First-principles data

Compound & Case & Method & Remark & Result \\
\hline
gas-phase reaction P(OH)3 → P(OH)2 + OH & - & a collision-limit estimate on ωB97M(2)//PBE0-D3(BJ) & not checked against measurements & common logarithm of an upper bound on the high-pressure-limit rate constant in s⁻¹ at 200 °C -30.4; common logarithm of an upper bound on the high-pressure-limit rate constant in s⁻¹ at 300 °C -21.9; common logarithm of an upper bound on the high-pressure-limit rate constant in s⁻¹ at 400 °C -15.9 \\
Mo(110), with half a layer of O in threefold hollows (2×1) & N atom (in C6H18HfN3; bonded to 2 C and Hf; one of 2 alike) of reacted Hf(NMe2)4 (split into C6H18HfN3 (on Mo and O) and C2H6N (on Mo)), coverage 0.89 per nm² & r²SCAN on r²SCAN+rVV10 geometries & other products may be lower; the hole is probably overscreened in this small cell & q_Bader(N) with the core hole (hole charge included) -1.19 e; Bader electrons gained by the adsorbate upon core-hole creation (overestimates the charge transfer) 0.50 \\
gas-phase ion-pair formation e⁻ + GeMe2Cl → GeMe2⁺ + Cl⁻ + e⁻ & - & B2GP-PLYP-D3(BJ)//ωB97X-D3(BJ) & not checked against measurements & thermochemical threshold at 0 K 7.45 eV \\
a-SiO2 (4.1 OH/nm²) & etch step (*O)SiF3 + H2S(g) → *OH + SiF3(SH)(g) (H2S breaking the last Si-O back bond; once the site has reacted with 2 HF), at the Si that starts bonded to F at 1.56, F at 1.57, F at 1.57 and O at 1.60 Å, whose 1.60 Å bond breaks, 1.45 nm² cell & rev-vdW-DF2//r²SCAN+rVV10 & r2SCAN+rVV10 missed its lab check on barriers; one patch of a glass that a learned potential made; one site of one small amorphous model; the surface is metastable, as it has a lower form & ΔE‡ relative to the adsorbed reactants 1.42 eV; ΔE‡ measured from the separated reactants 1.00 eV; Ea,rev (from adsorbed products) 0.67 eV \\